DFT results

Crystal & Space group & Case & Functional & Remark & Result \\
\hline
K2UO4 & Cmmm, no. 65 & Nb-for-U substitution, 25% Nb doping & HSEsol & - & calculated widest gap in the density of states around EF 3.167 eV; calculated energy separation between the highest filled and lowest empty states 0.540 eV; cell spin magnetic moment 1 Bohr magnetons; maximum spin magnetic moment on a single atom 0.238 Bohr magnetons \\
CsAcSSe & R3m, no. 160 & neutral Cu interstitial defect, periodic cell with 28 atoms & DD-RSH-CAM & doubtful: the k-mesh, or the interpolation on it, may be too coarse & calculated widest gap in the density of states around EF 3.292 eV; cell spin magnetic moment 1 Bohr magnetons; maximum spin magnetic moment on a single atom 0.028 Bohr magnetons \\